Crystal  System  Functional  Remark  Result
amorphous InGaZnO₄ with a low mass density of 5.53 g cm⁻³  O atom (bonded to 1 In, 1 Ga and 2 Zn; 2.96 Å from the defect) at an O vacancy holding one H (charge -1; as H on metal; the missing O was bonded to 1 Ga and 3 Zn; nearest metals Zn at 2.0 Å, Ga at 2.2 Å, Zn at 2.5 Å, Zn at 2.5 Å and Zn at 2.7 Å)  HSE06 on r²SCAN geometries  such values missed their lab check; a learned potential made the glass; it may ionize in a larger cell; metals trap two of the electrons, and in HSE06 such forms are almost never as stable as charge +1  ¹⁷O NMR quadrupolar coupling parameter C_Q 2.57 MHz
non-crystalline In–Ga–Zn oxide with [In]:[Ga]:[Zn] = 1:1:2  O atom (bonded to 2 Ga and 1 Zn; 3.84 Å from the defect) at interstitial H (charge -1; as H on metal; nearest metals Zn at 1.7 Å, Zn at 1.9 Å, In at 2.2 Å, Zn at 2.7 Å and Ga at 3.5 Å)  HSE06 on r²SCAN geometries  such values missed their lab check; a learned potential made the glass; usually not the lowest form at this charge  ¹⁷O NMR quadrupolar coupling parameter C_Q 6.11 MHz
non-crystalline In–Ga–Zn oxide with [In]:[Ga]:[Zn] = 1:3:2  O atom (bonded to 1 In, 2 Ga and 1 Zn; 3.13 Å from the defect) at interstitial H (charge -1; as H on metal; nearest metals Zn at 1.7 Å, Zn at 2.1 Å, Ga at 2.5 Å, In at 3.2 Å and Zn at 3.4 Å)  LAK on r²SCAN geometries  such values missed their lab check; a learned potential made the glass; usually not the lowest form at this charge  ¹⁷O NMR quadrupolar coupling parameter C_Q -2.76 MHz
non-crystalline In–Ga–Zn oxide with [In]:[Ga]:[Zn] = 3:1:1  O atom (bonded to 2 In, 1 Ga and 1 Zn; 2.73 Å from the defect) at an O vacancy (charge +2; the missing O was bonded to 1 In and 2 Ga; nearest metals Ga at 2.0 Å, In at 2.1 Å, Ga at 2.3 Å, Zn at 2.7 Å and In at 3.4 Å)  DFT-r2SCAN  such values missed their lab check; a learned potential made the glass  ¹⁷O NMR quadrupolar coupling parameter C_Q -3.61 MHz; η (EFG) 0.67